DFT results

formula; symmetry; case; theory; remark; result
cubic indium(III) phosphide; F-43m; S_P–V_In pair, charge 0, spin 1, about Cs symmetry, nucleus: In with 4 P at 2.55 to 2.57 Å, 2.55 Å from the atom with the most spin, mean of 2 alike; r2SCAN on HSE06 geometries; "the ground state is unsure; the isotropic part lacks core polarization; in a test radical the isotropic part was over 25% off the all-electron value"; "isotropic part of the ¹¹⁵In hyperfine interaction -43.0 MHz; ¹¹⁵In anisotropic HF coupling A_aniso (A∥ = A_iso + 2A_aniso) 1.16 MHz"
Rh(111) with no preadsorbed species; -; "band of the bend of CH bonded to two C and Rh (mixed with the C-C stretch of CH bonded to two C and Rh; the 4th highest in wavenumber of 6 such; one mode per cell) at the reacting site after the step RuCp2 → Ru(C5H5)* + C5H5*, 1.0 nm² supercell"; r2SCAN+rVV10; the product may have lower forms; contrib. of named motion to band 48 %
H transfer from adsorbed CHOH to the Mo/Si-terminated tetragonal MoSi2(110) surface to give COH* and H*; -; -; optB88-vdW//rev-vdW-DF2; not checked against measurements; ΔE_rxn (species adsorbed separately) -0.37 eV
amorphous SiO2 with 1.4 free OH per nm²; -; reaction Si(acac)2* + Hacac(g) → Si(acac)3* + H* (on O) at a top Si atom (originally bonded to 4 O), 1.45 nm² cell; rev-vdW-DF2//r2SCAN+rVV10; "not checked against measurements; a state may be metastable; another Si also takes a fifth neighbour, which the equation doesn't show; crowded by its periodic images; one patch of a glass that a learned potential made; the site is in a strained three-membered ring; the surface is metastable, as it has a lower form"; ligand-uptake reaction energy -0.53 eV